Simulation summary

When MgNb₂Ir₃Sb₃ [Cc] is calculated with r2SCAN, the bulk/shear modulus ratio is 2.25, the speed of longitudinal sound waves is 4.94 km s⁻¹, the S-wave velocity V_S is 2.61 km s⁻¹, the average sound velocity is 2.92 km s⁻¹, the θ_D is 320 K and the theoretical minimum κ_L is 0.77 W m-1 K-1.